Simulation summary

Q: What does LAK on r²SCAN geometries give for an H atom (neighbours Zn at 1.64 Å (which has 3 O), In at 2.05 Å (4 O); nearest O at 2.51 and 2.68 Å) at interstitial H (charge -1; as H on metal; nearest metals Zn at 1.6 Å, In at 2.0 Å, Zn at 2.8 Å, Zn at 3.5 Å and Zn at 3.6 Å) in amorphous In-Ga-Zn-O (In:Ga:Zn = 2:1:2) (remark: such values missed their lab check, which had only other elements; a learned potential made the glass; usually not the lowest form at this charge)?
A: The ²H QCC (C_Q) is 0.045 MHz and the η_Q is 0.70.

Q: What does r²SCAN give for HfO₂:Ta,N (P21/c monoclinic) with 12.5% cation-site Ta and 6.25% anion-site N (σ = 0, single SQS configuration, Hf₂₈Ta₄O₆₀N₄)?
A: The one third of the trace of the static dielectric tensor at fixed strain is 19.2, the minimum principal static dielectric constant (clamped, constant strain) is 15.6, the intermediate principal static dielectric constant (strain-clamped) is 20.7 and the largest principal static dielectric constant at fixed strain is 21.4.

Task: estimate the ωB97M-V/C-PCM//B3LYP-D4 result for the aqueous cleavage of the In-O bond of In(OH)2(H2O)-OSn(OH)3 (a cluster model of an oxide of In, Ga, Zn or Sn, such as IGZO or ITO) by acid hydrolysis with H3O⁺ (3 further explicit waters, etchant at 1 mol/L, hydrolysis) (remark: this method missed its lab check; the change with temperature is unreliable; the metal has fewer neighbors than in many solids, so may react far more easily than its film; the metal may hold too few waters; ωB97M-V's barriers on metals are below measured ones; forms with a further bridge, which can be much lower, were left out).
Answer: log10 k (Eyring, per bond, k in s⁻¹, 80 °C, 1 M etchant) 2.4 and log10 k (Eyring, per bond, k in s⁻¹, 160 °C, 1 M etchant) 3.9

Task: estimate the PBEsol ΔSCF on r²SCAN geometries result for an O atom (bonded to 2 Si at 1.62 to 1.64 Å with an angle of 130°; 4.7 Å into the amorphous SiO2 from the electrode's outer plane) in a stack of amorphous SiO2 between W(110) electrodes with 1.8 more O per nm² (remark: atoms' shifts narrowly missed their lab check; one small model of the interface; the stack has a lower, rebuilt form; the oxide's binding energies are probably too high).
Answer: binding energy of the oxygen 1s core level from the Fermi energy, calibrated using one experimental line 532.71 eV

Task: estimate the r²SCAN result for SiGe (F-43m) with N on 3.7% of the Ge sites (8.7×10²⁰ cm⁻³) (ordered alloy, periodic array of neutral dopants, at the undoped r2SCAN lattice, site symmetry 3m, no spin-orbit coupling) (remark: not checked against measurements; another form is close in energy, and other methods may prefer it).
Answer: magnetic moment per dopant atom 0.98 μB, magnetic moment of the nitrogen atom 0.07 μB and spin magnetic moment on the atoms coordinating N 0.25 μB

Q: What does CCSD(T)//ωB97X-D3(BJ) give for the gas-phase dissociative ionization e⁻ + TiCpBr → TiCp⁺ + Br + 2 e⁻ (remark: not checked against measurements)?
A: The thermodynamic threshold (T = 0 K) is 10.47 eV.

Q: What does LAK ΔSCF on r²SCAN geometries give for a Zn atom (neighbours O at 2.01, 2.03, 2.06 and 2.09 Å; H at 1.90 Å; nearest metal Zn at 2.86 Å; 1.9 Å from the defect) at an O vacancy holding one H (charge +1; as H on metal; the missing O was bonded to 1 In, 2 Ga and 1 Zn; nearest metals Zn at 2.0 Å, Ga at 2.2 Å, In at 2.3 Å, Zn at 3.3 Å and Ga at 3.4 Å) in non-crystalline InGaZnO₄ (remark: not checked against measurements; a learned potential made the glass; includes a lasting rearrangement of the glass; without the cell's charged background, about 0.2 eV higher per unit of positive charge)?
A: The XPS chemical shift ΔE_b of the Zn 2p level relative to its mean in the defect-free film is -0.23 eV.

Q: What does PBE0-D3(BJ)//ωB97X-D3(BJ) give for the gas-phase dissociative electron attachment e⁻ + Hf(NMe2)3(OMe) → Hf(NMe2)3⁻ + OCH3 (remark: not checked against measurements)?
A: The thermodynamic threshold (T = 0 K) is 4.95 eV.

Q: What does PBE0-D3(BJ)//ωB97X-D3(BJ) give for the gas-phase reaction C6H5NH2 + cyclo[OSiH2OSiH2OSiH2OSiH2] → C6H5NHSiH2OSiH2OSiH2OSiH2OH (second reactant: a molecular model of a siloxane ring of four Si; surface modeled: silica) (remark: not checked against measurements)?
A: The enthalpy of activation at 298 K (singlet pathway, from separated reactants) is 115.6 kJ/mol.

Task: estimate the RPBE result for a single W adatom on Mo(110) with Al in a quarter of its top layer (remark: the same calculation in r2SCAN+rVV10 missed its lab check on metal adatoms; the added element's arrangement is assumed).
Answer: E_ads (vs. isolated atom, negative = bound) -5.848 eV

Q: What does r²SCAN ΔSCF on r²SCAN+rVV10 geometries give for a surface O atom (bonded to 2 Al, and to Al of the adsorbate; 0.1 Å above the adsorbate-free surface's top heavy atom; one of 2 alike) beside reacted AlMe2Cl (split into C2H6Al (on Al and O) and Cl (on Al)) on bare non-crystalline Al₂O₃ (at a coverage of 0.90/nm²) (remark: its lab check passed, but had no case like this; one small patch, and a learned potential made the glass; other products may be lower)?
A: The O 1s binding energy (referenced to the vacuum level of the adsorbate-free surface, calibrated to one measured line) is 537.28 eV, the O 1s chemical shift referenced to the substrate's own O 1s line is 0.41 eV, the initial-state contribution to the O 1s core-level shift relative to the substrate peak is 0.30 eV and the screening component of the substrate-referenced oxygen 1s binding-energy shift is 0.11 eV.

Task: estimate the rev-vdW-DF2//r²SCAN+rVV10 result for the reaction N-[C3H7Cl2Si]* + MoCl5 → N-MoCl4* + [C3H7Cl2Si]Cl at a full inhibitor layer of trichloro(propyl)silane (bound by Si(nPr)Cl3 + H* → SiC3H7Cl2* + HCl; 2.6 per nm²), less one molecule per cell, on non-crystalline Si₃N₄ with 4.3 surface NH₂ and 4.3 surface NH per square nanometer (A = 1.16 nm² per cell) (remark: not checked against measurements; its edge-sharing tetrahedra may be unusually reactive; one patch of a glass that a learned potential made; the slab has a lower form).
Answer: reaction energy to the adsorbed products, relative to the separated reactants -1.88 eV

Q: What does r²SCAN give for MoPt2 [Immm] (remark: not checked against measurements; the lattice has imaginary phonons at 295 K in one or more functionals)?
A: The open Fermi surface sheets as a percentage of total Fermi surface area is 95 % and the S_h,closed/S_FS (area ratio, closed hole pockets to total Fermi surface) is 5 %.

Q: What does ωB97M-V/SMD//B3LYP-D4 give for the aqueous cleavage of the Si-O bond of Si(OH)3-OSiH3 (a cluster model of SiO2) by two HF (3 further explicit waters, etchant at 1 mol/L, its parts already together, associative path) (remark: this method missed its lab check)?
A: The gas-phase electronic energy component of the Gibbs free energy of activation at 25 °C is -29.3 kJ/mol, the continuum solvation component of the Gibbs free energy barrier at 25 °C is 12.0 kJ/mol, the ZPE correction to the activation free energy at 25 °C is 15.4 kJ/mol, the thermal enthalpy contribution to ΔG‡ at 25 °C is -3.5 kJ/mol and the entropy correction (-TΔS) to the Gibbs activation energy at 25 °C is 62.6 kJ/mol.

Task: estimate the scalar-relativistic Hartree-Fock result for an isolated neutral Ge–Sr atom pair (pair energy minus the sum of the isolated-atom energies, lowest state found) (remark: not checked against measurements).
Answer: interatomic potential at 1.3 Å 48.57 eV, interatomic potential at 1.4 Å 33.69 eV, interatomic potential at 1.5 Å 23.66 eV, interatomic potential at 1.6 Å 16.87 eV, interatomic potential at 1.8 Å 9.015 eV and interatomic potential at 2 Å 4.953 eV

Task: estimate the GGA-PBEsol result for charge-compensated wurtzite AlN with 4.17% of the cation sites and 4.17% of the N sites vacant (Al₄₆N₄₆ supercell, cell relaxed to zero stress, no domain walls).
Answer: piezo coefficient d33 7.6 pm/V, piezo coefficient d31 -2.9 pm/V, piezo coefficient d15 -2.8 pm/V and d33,f (clamped film, along c) 5.61 pm/V

Task: estimate the LAK on r²SCAN geometries result for an O atom (bonded to 2 Ga and 1 Zn at 1.83 to 1.93 Å) in amorphous In-Ga-Zn oxide (In:Ga:Zn = 2:1:1) (defect-free, quenched sample 6) (remark: such values missed their lab check; a learned potential made the glass).
Answer: ¹⁷O C_Q 6.13 MHz

Task: estimate the r²SCAN result for a-SiOₓ with x = 1.5 and one extra Zn atom (charge +1, Fermi level at the gap centre, ⟨lowest-energy site⟩ averaged over the simulation cells) (remark: not checked against measurements; the glass is a bond-switching model).
Answer: insertion energy relative to bulk Zn 2.83 eV and solution energy referenced to the isolated Zn atom 1.35 eV

Task: estimate the HSE06 on r²SCAN+rVV10 geometries result for wurtzite ZnO containing 66.7 at.% magnesium relative to total cations (fully relaxed, one Mg₃₂Zn₁₆O₄₈ SQS, uniform switching through the layered hexagonal (P6_3/mmc) structure).
Answer: calculated E_gap (at the transition state) 4.11 eV

Task: estimate the PBEsol + defect scattering theory result for off-center P on the Sc site in Al₃Sc [Pm-3m] (remark: not checked against measurements).
Answer: dρ_0/dc (c → 0) 15.7 μΩ cm per at.%

Q: What does PBE0-D3(BJ) give for the gas-phase reaction InH2(NHtBu) → InH2(NH2) + Me2C=CH2 (remark: not checked against measurements)?
A: The ΔH^‡(298 K), single step is 267.6 kJ/mol and the single-step entropy of the transition state relative to the reactants at 298 K and 1 bar is 10 J/(mol K).

Task: estimate the r²SCAN result for Znᵢ in ZrO₂ [Pca2₁] (remark: this charge state isn't settled).
Answer: Zn–O nearest-neighbour bond length for charge -1 2.00 Å and Zn–O nearest-neighbour bond length for charge -2 2.00 Å

Q: What does RPBE give for Al substituting for Sc at the coincidence interface of Al3Sc(111) with N-terminated WC-type TaN(0001) (one antisite atom per 0.87 nm², matched at 1:4 surface cells, rotated by 0°, TaN strained by -1.6% and -1.6%) (remark: the same calculation in r2SCAN missed its lab check; an idealized interface, with no sites tried inside the TaN; the conductor would break within itself first; the fracture surfaces are metastable)?
A: The change in work of separation per antisite atom from the Rice–Wang model, antisite on the TaN fracture surface, negative for embrittlement is -0.89 eV.

Task: estimate the HSE06 ΔSCF on r²SCAN geometries result for a random atom in gallium zinc oxide (amorphous, 1 Ga per 1 Zn) (pristine) (remark: not checked against measurements; a learned potential made the glass).
Answer: maximum ΔE_B(O 1s) over 16 sites, referenced to the mean for O in the defect-free film 0.24 eV, 1-standard-deviation spread of the O 1s XPS chemical shift over 16 sites 0.24 eV, O 1s XPS binding energy shift from the oxygen average of the defect-free film, mean of the 7 sites coordinated to 2 Ga and 1 Zn -0.09 eV, O 1s XPS binding energy shift from the oxygen average of the defect-free film, mean of the 3 sites coordinated to 1 Ga and 2 Zn -0.31 eV, O 1s XPS binding energy shift from the oxygen average of the defect-free film, mean of the 3 sites coordinated to 1 Ga and 3 Zn -0.08 eV and average Zn 2p binding energy shift of 4 sites with respect to the Zn average in the defect-free film -0.17 eV

Q: What does HSE06 ΔSCF give for a Si atom (bonded to 3 Si at 2.35 to 2.42 Å; 0.0 Å from the defect's centre; 0.4 Å into the Si from the Si/SiO2 interface at the channel's lower face) at a Si dangling bond (backed by three Si) (charge -1; 0.4 Å into the Si from the Si/SiO2 interface at the channel's lower face) in a stack of La-doped HfO2/SiO2 on Si(001) (remark: atoms' shifts narrowly missed their lab check; one small model of the interface; the frozen core made Si's shifts 12% too large in test molecules)?
A: The BE(Si 2p) − mean BE(Si 2p inside defect-free Si) is -1.58 eV.

Q: What does DFT-LDA give for ZnO (wurtzite), Li content 8.33% and Ga content 8.33% of cation sites (σ = 0, single SQS configuration, Zn₄₀Li₄Ga₄O₄₈) (remark: not checked against measurements)?
A: The a is 3.180 Å and the c is 5.116 Å.

Task: estimate the ωB97X-D3(BJ) result for the product complex of the gas-phase ligand exchange HfCl4 + Al(CH3)3 → Hf(CH3)Cl3 + Al(CH3)2Cl (singlet).
Answer: entropy relative to the separated reactants at 298 K and 1 bar -152.4 J/(mol K), Cl–Al bond length (additional bond between the reactants) 2.30 Å, Mayer bond order of the additional Cl–Al bond between the two reactants 0.61 and Hirshfeld group charge Q of the atoms originating from the first reactant 0.04 e

Q: What does DD-RSH-CAM give for Ga_In in zinc-blende InAs [F-43m] (remark: this method missed its lab check)?
A: The sole stable charge state is 0.00 e.

Task: estimate the r²SCAN on HSE06 geometries result for In on Hf's site in monoclinic HfO2 [P21/c] (charge +1, spin 1, about C1 symmetry, nucleus: Hf with 7 O at 2.04 to 2.20 Å, 2.14 Å from the atom with the most spin) (remark: a lower, rearranged state exists; the isotropic part lacks core polarization).
Answer: isotropic component of the ¹⁷⁷Hf hyperfine tensor -9.19 MHz and ¹⁷⁷Hf anisotropic hyperfine parameter b (A∥ = a + 2b) -0.32 MHz

Task: estimate the rev-vdW-DF2 result for AlMe2Cl adsorbed on bare β-Mo2N(001) (molecular adsorption, coverage 0.69 nm⁻²) (remark: the same calculation in r2SCAN+rVV10 missed its lab check; counts from the monomer, though the vapour can be largely dimers; the surface is metastable, as it has a lower form).
Answer: electronic adsorption energy ΔE_ads, exothermic negative -2.41 eV

Task: estimate the LAK result for C in place of O in the a-SiO₂ stack between TiN(001) electrodes, with an added 1.7 O/nm² (distance to the outermost electrode plane 2.7 Å, interface 1, neighbours: 2 Si, 1 Ti, sheet density 8.6×10¹³ cm⁻²) (remark: one site in one model; the defect moves or rebonds away from this site; includes another atom's leaving its site).
Answer: number of electrons transferred from the defect to the electrode (Bader) -1.00 and Bader charge of the C atom -2.90 e

Task: estimate the r²SCAN on r²SCAN+rVV10 geometries result for one NO molecule in BPSG dielectric containing three boron and two phosphorus atoms per 14 silicon atoms (represented by Si₂₈B₆P₄O₇₅) (site: bottleneck of one cell, ring atoms: 4 Si, 1 B, 2 P, 7 O, center to nearest atom of undisturbed glass: 1.88 Å, closest contact: N–O 2.33 Å) (remark: not checked against measurements; the glass is a bond-switching model; the search can miss sites where the gas takes an electron or reacts).
Answer: gas permeation barrier, taken as the maximum insertion energy along the easiest path through the glass with respect to the free gas 1.21 eV and overall diffusion barrier along the optimal minimum-energy path (MEP) through the glass, referenced to the lowest-energy site 1.36 eV